First-principles data

crystal  symmetry  case  method  remark  theoretical minimum vertical band gap [eV]
ZrPS(100)  P4/nmm, #129  film thickness 7.1 Å  r2SCAN  -  0.420
CdZn3Se2Te2  P3m1  (11-20) surface, 10.5 Å film  PBEsol  -  1.404
Zn₃Hg₂SeTe₄(11-20)  R3m, #160  film thickness 8.7 Å  HISS  -  2.127
HgCuSI(100)  Pna2₁, #33  film thickness 10.6 Å  HSE06  -  2.209
InAlPSb  P3m1  -  vdW-DF2  doubtful: the gap is so narrow that the bands may be crossed or inverted  0.086
Zn₂Fr₂Te₃(010)  C2/m, #12  film thickness 8.9 Å  mBEEF  doubtful: the cells may differ in a second way, such as a distortion that only some of them made, so their differences needn't come from the stated change  2.195
ZrBrCl  R3m, #160  nanosheet, 2 layers thick  N12-SX  -  1.731
1T-PtSe₂  P-3m1, #164  nanosheet, 1 ML  rev-vdW-DF2  -  1.495
AlBN₂(010)  Pc, #7  film thickness 5.6 Å  HISS  -  4.902
GaAl2BP4  P3m1  (11-20) surface, 5.5 Å film  HSE03  -  0.945
GaBNP  C2/m, #12  nanosheet, 5 layers thick  LDA  -  1.895
orthorhombic perovskite InBiO₃(100)  Pna2₁, #33  film thickness 11.9 Å  HSE06  -  3.695
BaAs₂Te₂Se₆(110)  P-1, #2  film thickness 4.3 Å  vdW-DF-cx  -  1.142
ordered Sn₀.₅Ge₀.₂₅Si₀.₂₅(010)  P2₁/m, #11  slab thickness 6.4 Å, H-passivated  vdW-DF2  -  1.464
Sc₂Sb₂Se₃Te₃  Cm, #8  nanosheet, 1 ML  HSE06+D3(BJ)  -  1.239
Fr3Bi  Fm-3m  (110) surface, 13.3 Å film  HSE06  doubtful: the gap is so narrow that the bands may be crossed or inverted  0.250